Cu2NiCo3S8 (R3m) was studied in r2SCAN, where its density equals 4.88 g/cm³, its energy above competing phases equals 75 meV/atom, its cohesive energy equals 4.02 eV/atom and its states at Fermi level equals 0.52 per eV per atom. Within PBE, high-temperature hexagonal Cl3CsCu is found to have a density of 3.56 g/cm³, an energy above competing phases of 47 meV/atom, a cohesive energy of 2.84 eV/atom and a states at Fermi level of 1.01 per eV per atom. Within r2SCAN, rocksaline MgMoN2 is found to have a density of 6.38 g/cm³ and a cohesive energy of 5.30 eV/atom. Within r2SCAN+U, Cr2O2F3 (C2/c) is found to have a density of 4.46 g/cm³, an energy above competing phases of 32 meV/atom and a states at Fermi level of 0.25 per eV per atom. Co5O8 (cobalt oxide) (C2) was studied in r2SCAN+U, where its density equals 5.45 g/cm³ and its energy above competing phases equals 98 meV/atom. Within r2SCAN, Mn2GaO4 (manganese gallium oxide) (Cm) is found to have a density of 5.32 g/cm³, an energy above competing phases of 64 meV/atom and a cohesive energy of 4.97 eV/atom. (PBr3)(P4O9) (R3m) was studied in r2SCAN+D3, where its density equals 2.67 g/cm³. Within r2SCAN, LuU2SbO4 (P4/mmm) is found to have a density of 10.50 g/cm³, an energy above competing phases of 15 meV/atom and a cohesive energy of 6.70 eV/atom. Within r2SCAN+U, F3HMn2 (Amm2) is found to have a density of 3.76 g/cm³ and an energy above competing phases of 28 meV/atom. NiRhF6 (nickel rhodium fluoride) (R-3) was studied in r2SCAN+U, where its density equals 4.82 g/cm³ and its energy above competing phases equals -46 meV/atom. Within r2SCAN, TaW2Mo3P2 (I222) is found to have a density of 12.62 g/cm³, an energy above competing phases of 77 meV/atom, a cohesive energy of 6.30 eV/atom and a states at Fermi level of 0.59 per eV per atom. ScHfCu2 (Fm-3m) was studied in r2SCAN, where its density equals 8.66 g/cm³, its energy above competing phases equals 54 meV/atom, its cohesive energy equals 4.71 eV/atom and its states at Fermi level equals 0.81 per eV per atom.